SiO2 (amorphous, low density), reaction Si-O + H2O → Si-OH + H-O of one molecule with one Si-O bond, at one 1.63 Å bond picked for a low transition state and for a low product, with the attacked Si bonded to 4 O, and the leaving O to 2 Si at an angle of 160° to the bond, with the molecule beside it, before it reacts / r2SCAN+rVV10 (remark: the glass is a bond-switching model) / distance from the attacked Si to the leaving O 1.66 Å / distance from the attacked Si to the molecule's O 2.16 Å / distance from the molecule's O to the transferred H 0.97 Å / distance from the leaving O to the transferred H 3.40 Å
porous OSG (SiCOH) with CH3/Si = 2/3 (Si27C18O45H54 cell), reaction Si-O + H2 → Si-H + H-O of one molecule with one Si-O bond, at one 1.62 Å bond picked for a low transition state, with the attacked Si bonded to 3 O and 1 C, and the leaving O to 2 Si at an angle of 136° to the bond, with the molecule beside it, before it reacts / r2SCAN+rVV10 (remark: the glass is a bond-switching model) / distance from the attacked Si to the leaving O 1.63 Å / distance from the attacked Si to the molecule's attacking H 7.43 Å / distance from the molecule's attacking H to the transferred H 0.75 Å / distance from the leaving O to the transferred H 6.10 Å